First-principles data

DFT (LDA) run on ordered Cd₀.₂Zn₀.₈S (space group I4̄m2) finished: direction-averaged hole mass m_h (harmonic mean) = 0.328 mₑ, polycrystalline shear modulus in the Voigt-Reuss-Hill approximation = 31.97 GPa, Hill Young's modulus E_H = 84.86 GPa, elastic stiffness constant C11 = 132.5 GPa, elastic stiffness constant C12 = 41.90 GPa
revPBE run on fluorite zirconium oxide finished: direction-averaged hole mass m_h (harmonic mean) = 0.712 mₑ
DFT-PBEsol run on lanthanum lutetium oxide (LaLuO₃) (space group P3m1) finished: direction-averaged hole mass m_h (harmonic mean) = 1.139 mₑ
DFT-PBE run on PbMgO2 (space group P4/nmm) finished: direction-averaged hole mass m_h (harmonic mean) = 0.780 mₑ, polycrystalline shear modulus in the Voigt-Reuss-Hill approximation = 23.57 GPa, Hill Young's modulus E_H = 58.55 GPa, elastic stiffness constant C11 = 177.3 GPa, elastic stiffness constant C12 = 3.64 GPa
RPBE run on alpha-trisilicon tetranitride finished: direction-averaged hole mass m_h (harmonic mean) = 1.425 mₑ
DFT-PBEsol run on NbLiO₂S (space group Cc) (remark: doubtful) finished: direction-averaged hole mass m_h (harmonic mean) = 0.755 mₑ
vdW-DF2 run on Bi₃LaO₈ (space group Cm) (remark: doubtful) finished: direction-averaged hole mass m_h (harmonic mean) = 2.683 mₑ
GLLB-SC run on Al₃Ga₂InP₆ (space group Pm), (010) biaxial strain, ε = +1.5% finished: direction-averaged hole mass m_h (harmonic mean) = 0.363 mₑ
PBE+D3(BJ) run on ZnSiN2 (space group R3m) finished: direction-averaged hole mass m_h (harmonic mean) = 0.581 mₑ
DFT-PBE run on CdSr₂P₂ (space group Ibam), at the lattice parameters of Sr₂ZnP₂ finished: direction-averaged hole mass m_h (harmonic mean) = 0.358 mₑ
DFT (r2SCAN) run on Al₂GaP₃ (space group P3m1), (0001) biaxial strain, ε = -2.4% finished: direction-averaged hole mass m_h (harmonic mean) = 0.312 mₑ, energy relative to the unstrained structure = 15.59 meV per atom, direction-averaged in-plane stress σ_ip (positive for tension) = -5.260 GPa
DFT-PBE run on HfZrO4 (space group P-4m2), -1.6% biaxial strain in the (001) plane (remark: doubtful) finished: direction-averaged hole mass m_h (harmonic mean) = 1.242 mₑ
WC run on GeZr₂TiO₈ (space group I4̄), at the lattice parameters of HfZr₂TiO₈ finished: direction-averaged hole mass m_h (harmonic mean) = 2.148 mₑ
DFT-PBEsol run on AlGa₂In₃N₆ (space group P3m1) (remark: doubtful: the differences between the cells may be largely numerical noise or rounding) finished: direction-averaged hole mass m_h (harmonic mean) = 0.249 mₑ
DFT (LDA) run on SBr (space group Aea2) (remark: doubtful: it relaxed to a cell whose proportions differ from the given one's by over 8%) finished: direction-averaged hole mass m_h (harmonic mean) = 0.864 mₑ
DFT-PBEsol run on LuYSi₂O₇ (space group C2/m), (100) biaxial strain, ε = -1.5% finished: direction-averaged hole mass m_h (harmonic mean) = 2.975 mₑ, energy relative to the unstrained structure = 4.075 meV per atom, direction-averaged in-plane stress σ_ip (positive for tension) = -3.216 GPa
r2SCAN+D4 run on wurtzite GaP (space group P63mc), +2.4% uniaxial strain along [11-20] finished: direction-averaged hole mass m_h (harmonic mean) = 0.283 mₑ, energy relative to the unstrained structure = 5.094 meV per atom, stress along the uniaxial loading direction (positive for tension) = 3.473 GPa [expt.: unstrained GaP (sphalerite, F-43m): hole mass 0.67 m_e]
DFT-PBE run on Sr₂NaO₆Br (space group Fm3̄m) (remark: doubtful) finished: direction-averaged hole mass m_h (harmonic mean) = 1.436 mₑ
DFT-PBE run on InY₂N₃ (space group P3̄m1) (remark: doubtful) finished: direction-averaged hole mass m_h (harmonic mean) = 0.567 mₑ
DFT (r2SCAN) run on ZnMnS₂ (space group P3̄m1) (remark: not the ground state; doubtful) finished: direction-averaged hole mass m_h (harmonic mean) = 0.406 mₑ
r2SCAN+rVV10 run on lithium calcium germanate (Li₂CaGeO₄) (space group I4̄2m), (001) biaxial strain, ε = -0.5% finished: direction-averaged hole mass m_h (harmonic mean) = 2.232 mₑ, energy relative to the unstrained structure = 0.335 meV per atom, direction-averaged in-plane stress σ_ip (positive for tension) = -1.018 GPa
DFT-PBE run on GeSiO4 (space group Pc) finished: direction-averaged hole mass m_h (harmonic mean) = 2.573 mₑ
DFT (r2SCAN) run on calcite-type gallium orthoborate, (0001) biaxial strain, ε = -1.2% (remark: doubtful) finished: direction-averaged hole mass m_h (harmonic mean) = 1.778 mₑ
DFT-PBEsol run on LaBa₂SbO₆ (space group R3̄), shear strain of +1.5% between the [11̄00] and [112̄0] directions (remark: doubtful) finished: direction-averaged hole mass m_h (harmonic mean) = 6.329 mₑ